First-principles data

amorphous-phase MgSiO3, reaction Si-O + H2 → Si-H + H-O of one molecule with one Si-O bond, at one 1.62 Å bond picked for a low product, with the attacked Si bonded to 4 O, and the leaving O to 1 Si and 2 Mg at angles of 91° and 170° to the bond, in the product by r2SCAN+rVV10 (remark: a learned potential made the glass; other bonds change too) => distance from the attacked Si to the leaving O 3.18 Å, distance from the attacked Si to the molecule's attacking H 1.49 Å, distance from the molecule's attacking H to the transferred H 2.58 Å, distance from the leaving O to the transferred H 0.97 Å
clean GaP(001)-(2×4), heterodimer-terminated, reaction PH2C(CH3)3(g) → PHC(CH3)3* + H* (dissociative adsorption; PHC(CH3)3 goes to the Ga atom and H to the P atom) at the two atoms of one dimer (bare Ga and bare P), lateral cell size 2.36 nm² by HSE06-D3(BJ)//r2SCAN+rVV10 (remark: not checked against measurements) => adsorption energy before reaction (negative if bound) -1.21 eV, reaction energy (from the separated reactants to the product) -1.16 eV